Computed values

| Formula | Symmetry | Method | Result |
|---|---|---|---|
| Cl4 O1 Rb1 U1 | C2/m | r2SCAN+rVV10 | O 2p orbital occupancy per atom 4.4; occupied O 2p band centre relative to the VBM -3.66 eV; Cl 3p orbital occupancy per atom 5.3; occupied Cl 3p band centre relative to the VBM -2.27 eV |
| Bi1 F6 Sr1 | R-3m | r2SCAN+rVV10 | Bi 6s orbital occupancy per atom 1.5; normalized first moment of the occupied Bi 6s projected density of states about E_F -8.38 eV; Bi 6p orbital occupancy per atom 0.9; normalized first moment of the occupied Bi 6p projected density of states about E_F -5.35 eV; F 2p orbital occupancy per atom 5.6; normalized first moment of the occupied F 2p projected density of states about E_F -3.78 eV |
| Ir1 La1 O6 Sr2 | C2/m | r2SCAN meta-GGA | O 2p orbital occupancy per atom 5.0; occupied O 2p band centre relative to the VBM -3.48 eV |
| Ba2Ni3Ge2 | Pmma | r2SCAN meta-GGA | Ba 5p orbital occupancy per atom 5.9; normalized first moment of the occupied Ba 5p projected density of states about E_F -13.99 eV; Ni 3d orbital occupancy per atom 8.9; normalized first moment of the occupied Ni 3d projected density of states about E_F -1.79 eV; Ge 4s orbital occupancy per atom 1.6; normalized first moment of the occupied Ge 4s projected density of states about E_F -8.85 eV |
| Ca1 O3 Pd1 Sr1 | Imm2 | r2SCAN meta-GGA | Pd 4d orbital occupancy per atom 8.6; occupied Pd 4d band centre relative to the VBM -2.68 eV; O 2p orbital occupancy per atom 5.2; occupied O 2p band centre relative to the VBM -2.88 eV |
| Ag2 Mn1 Te6 V2 | C2/m | r2SCAN+rVV10 | Ag 4d orbital occupancy per atom 9.9; normalized first moment of the occupied Ag 4d projected density of states about E_F -4.22 eV; Mn 3d orbital occupancy per atom 5.5; normalized first moment of the occupied Mn 3d projected density of states about E_F -3.44 eV; V 3d orbital occupancy per atom 3.8; normalized first moment of the occupied V 3d projected density of states about E_F -1.38 eV |
| Ni4AuAl5 | P4/mmm | r2SCAN meta-GGA | Ni 3d orbital occupancy per atom 9.0; normalized first moment of the occupied Ni 3d projected density of states about E_F -2.44 eV; Au 5d orbital occupancy per atom 9.6; normalized first moment of the occupied Au 5d projected density of states about E_F -5.98 eV; Al 3p orbital occupancy per atom 2.4; normalized first moment of the occupied Al 3p projected density of states about E_F -4.70 eV |
| Ir1 Ru1 Zn1 | I4mm | r2SCAN meta-GGA | Ru 4d orbital occupancy per atom 7.4; normalized first moment of the occupied Ru 4d projected density of states about E_F -3.09 eV; Ir 5d orbital occupancy per atom 8.0; normalized first moment of the occupied Ir 5d projected density of states about E_F -3.73 eV; Zn 3d orbital occupancy per atom 10; normalized first moment of the occupied Zn 3d projected density of states about E_F -7.33 eV |
| Au1 Ca1 Pd1 Si2 | I-4m2 | r2SCAN meta-GGA | Pd 4d orbital occupancy per atom 9.4; normalized first moment of the occupied Pd 4d projected density of states about E_F -3.61 eV; Au 5d orbital occupancy per atom 9.6; normalized first moment of the occupied Au 5d projected density of states about E_F -5.70 eV; Si 3p orbital occupancy per atom 3.2; normalized first moment of the occupied Si 3p projected density of states about E_F -3.61 eV |
| C8H18O12U | P-1 | r2SCAN+rVV10 | U 6d orbital occupancy per atom 1.7; occupied U 6d band centre relative to the VBM -3.13 eV; U 5f orbital occupancy per atom 2.6; occupied U 5f band centre relative to the VBM -1.46 eV; H 1s orbital occupancy per atom 0.5; occupied H 1s band centre relative to the VBM -4.37 eV |
| Ag2 Mn3 O8 | C2/m | r2SCAN+U | Ag 4d orbital occupancy per atom 9.5; normalized first moment of the occupied Ag 4d projected density of states about E_F -2.64 eV; Mn 3d orbital occupancy per atom 4.8; normalized first moment of the occupied Mn 3d projected density of states about E_F -4.51 eV; O 2p orbital occupancy per atom 4.9; normalized first moment of the occupied O 2p projected density of states about E_F -3.70 eV |
| potassium tetraperoxochromate(V) | I-42m | r2SCAN meta-GGA | K 3p orbital occupancy per atom 6.0; occupied K 3p band centre relative to the VBM -12.50 eV; Cr 3d orbital occupancy per atom 3.9; occupied Cr 3d band centre relative to the VBM -3.18 eV; O 2p orbital occupancy per atom 4.4; occupied O 2p band centre relative to the VBM -3.83 eV |
| ZrCoZnAl | F-43m | r2SCAN meta-GGA | Zr 4d orbital occupancy per atom 3.6; normalized first moment of the occupied Zr 4d projected density of states about E_F -2.65 eV; Co 3d orbital occupancy per atom 7.9; normalized first moment of the occupied Co 3d projected density of states about E_F -2.14 eV; Zn 3d orbital occupancy per atom 9.9; normalized first moment of the occupied Zn 3d projected density of states about E_F -8.09 eV |
| Ir1 La1 Zn1 | Pnma | r2SCAN meta-GGA | Zn 3d orbital occupancy per atom 10; normalized first moment of the occupied Zn 3d projected density of states about E_F -7.15 eV |
| Ba2 Pd5 Si4 | Cmce | r2SCAN meta-GGA | Ba 5p orbital occupancy per atom 6.0; normalized first moment of the occupied Ba 5p projected density of states about E_F -13.79 eV; Pd 4d orbital occupancy per atom 9.3; normalized first moment of the occupied Pd 4d projected density of states about E_F -3.78 eV; Si 3p orbital occupancy per atom 3.0; normalized first moment of the occupied Si 3p projected density of states about E_F -3.42 eV |
| Hf1 Sc6 Zr2 | C2/m | r2SCAN meta-GGA | Sc 3d orbital occupancy per atom 1.8; normalized first moment of the occupied Sc 3d projected density of states about E_F -0.90 eV; Hf 5d orbital occupancy per atom 3.1; normalized first moment of the occupied Hf 5d projected density of states about E_F -1.17 eV; Zr 4d orbital occupancy per atom 3.2; normalized first moment of the occupied Zr 4d projected density of states about E_F -1.14 eV |